Simulation summary

| crystal | symmetry | system | functional | remark | result |
|---|---|---|---|---|---|
| Ba3Pt7B2 | C2/m | C substituting for B, 1 in 6 | SevenNet-0 (machine-learned potential) | - | substitution energy 1.75 eV |
| Na4H4ClF7 | Cm | - | LDA | doubtful: it includes the strain energy of another functional's geometry | enthalpy of mixing ΔH_mix from the Pnnm end members NaHF2 and NaHCl2 23.44 meV/atom |
| Ba3Ca | P4/mmm | neutral Ba vacancy (next to 12 Ba and 2 Ca), 32-atom cell | SG4 | - | DOS near E_F (about ±0.4 eV) 1.600 states/eV per atom |
| Ba2GaIrN | P4/mmm | substitutional Cs impurity at the Ba site, 1/12 substitution | r²SCAN | - | unit cell dimension a 5.915 angstrom; c 3.739 angstrom; average distance from the dopant site to its 2 nearest neighbors 3.108 angstrom; lattice volume change on a per-atom basis 1.303 % |
| PbSeSnTe | Pmm2 | - | PET-OMAD-S (machine-learned potential) | - | atomic volume 29.9 A^3/atom |
| sudovikovite (PtSe2) | - | substitutional Mg impurity at the Pt site, 16.7% Mg-doped | vdW-DF3-opt2 | - | DOS near E_F (about ±0.4 eV) 0.317 states/eV per atom |
| MoNiB2 | Pnma | (001) surface, 4.5 Å film | LDA | doubtful: it includes the strain energy of another functional's geometry | surface energy σ 2.71 J/m^2 |
| AsBa4Br5(100) | Immm | d_slab = 7.3 Å | LDA | - | vacuum work function 2.90 eV |
| C5MoTi4 | R-3m | substitutional N impurity at the C site (site 1 of 3), 1/20 substitution | HSE06 | - | DOS near E_F (about ±0.4 eV) 0.208 states/eV per atom |
| A15 Mo3Pt | Pm-3n | - | HSE06 | - | ΔH_f -0.07 eV atom⁻¹ |
| S4Sb6Se2Te3 | - | freestanding sheet | GAM | doubtful | IP 4.83 eV |
| Ca2LaY(110) | P4mm | d_slab = 10.5 Å | r²SCAN | - | mean NN distance 3.574 angstrom; extent of the slab's atomic coordinates along the surface normal 8.360 angstrom; separation of the closest pair of atoms 3.372 angstrom |